Computed values

crystal  symmetry  method  result
SrPt12B6  R-3m  r2SCAN  free-carrier plasma energy without interband screening 3.32 eV; minimum Drude plasma frequency over polarization directions 3.06 eV; solar energy absorption of an opaque layer 44 %; luminous transmittance of a 10 nm thick film 26 %; spectral extent of optical hyperbolicity 0.00 eV; mean imaginary part of the interband dielectric function from 800 to 2500 nm 35
Sc2AgSi3  Fmmm  r2SCAN  free-carrier plasma energy without interband screening 2.81 eV; minimum Drude plasma frequency over polarization directions 2.60 eV; energy of the lowest plasmon mode 16.11 eV; solar energy absorption of an opaque layer 47 %; luminous transmittance of a 10 nm thick film 23 %; spectral extent of optical hyperbolicity 0.00 eV
Pu3Co  Cmcm  r2SCAN  free-carrier plasma energy without interband screening 1.47 eV; minimum Drude plasma frequency over polarization directions 1.27 eV; energy of the lowest plasmon mode 12.74 eV; localised surface plasmon Q factor (−ε1/ε2) for 633 nm light 0.18; solar energy absorption of an opaque layer 37 %; luminous transmittance of a 10 nm thick film 18 %
Sr2Ag4AlSn3  P-4m2  r2SCAN  free-carrier plasma energy without interband screening 5.11 eV; minimum Drude plasma frequency over polarization directions 4.53 eV; energy of the lowest plasmon mode 11.60 eV; localised surface plasmon Q factor (−ε1/ε2) for 633 nm light 0.88; solar energy absorption of an opaque layer 37 %; luminous transmittance of a 10 nm thick film 46 %
D019 Fe3Ga  P63/mmc  r2SCAN  free-carrier plasma energy without interband screening 4.74 eV; minimum Drude plasma frequency over polarization directions 3.99 eV; energy of the lowest plasmon mode 17.00 eV; localised surface plasmon Q factor (−ε1/ε2) for 633 nm light 0.14; solar energy absorption of an opaque layer 39 %; luminous transmittance of a 10 nm thick film 20 %
Y5SbTe5  C2/m  r2SCAN+rVV10  free-carrier plasma energy without interband screening 3.39 eV; minimum Drude plasma frequency over polarization directions 2.97 eV; energy of the lowest plasmon mode 1.27 eV; width of the transparent region above the plasmon frequency 0.36 eV; solar energy absorption of an opaque layer 66 %; luminous transmittance of a 10 nm thick film 64 %
Pd5TlAs  P4/mmm  r2SCAN  free-carrier plasma energy without interband screening 3.19 eV; minimum Drude plasma frequency over polarization directions 3.03 eV; localised surface plasmon Q factor (−ε1/ε2) for 633 nm light 0.27; solar energy absorption of an opaque layer 37 %; luminous transmittance of a 10 nm thick film 21 %; spectral extent of optical hyperbolicity 0.00 eV
PrPt4B  P6/mmm  r2SCAN  free-carrier plasma energy without interband screening 4.00 eV; minimum Drude plasma frequency over polarization directions 2.89 eV; energy of the lowest plasmon mode 12.24 eV; localised surface plasmon Q factor (−ε1/ε2) for 633 nm light 0.16; solar energy absorption of an opaque layer 39 %; luminous transmittance of a 10 nm thick film 20 %
BaPt2In2  C2/c  r2SCAN  free-carrier plasma energy without interband screening 3.72 eV; minimum Drude plasma frequency over polarization directions 3.06 eV; energy of the lowest plasmon mode 10.36 eV; localised surface plasmon Q factor (−ε1/ε2) for 633 nm light 0.52; solar energy absorption of an opaque layer 42 %; luminous transmittance of a 10 nm thick film 39 %
MgAg3Al2  P63/mmc  r2SCAN  free-carrier plasma energy without interband screening 6.87 eV; minimum Drude plasma frequency over polarization directions 6.72 eV; energy of the lowest plasmon mode 11.57 eV; localised surface plasmon Q factor (−ε1/ε2) for 633 nm light 0.79; solar energy absorption of an opaque layer 24 %; luminous transmittance of a 10 nm thick film 20 %
B2 ScRu  Pm-3m  r2SCAN  free-carrier plasma energy without interband screening 7.58 eV; energy of the lowest plasmon mode 11.07 eV; solar energy absorption of an opaque layer 38 %; luminous transmittance of a 10 nm thick film 38 %; mean imaginary part of the interband dielectric function from 800 to 2500 nm 7.1
Sr2Mg4InSn3  P-4m2  r2SCAN  free-carrier plasma energy without interband screening 3.94 eV; minimum Drude plasma frequency over polarization directions 0.75 eV; energy of the lowest plasmon mode 11.51 eV; solar energy absorption of an opaque layer 48 %; luminous transmittance of a 10 nm thick film 21 %; spectral extent of optical hyperbolicity 0.62 eV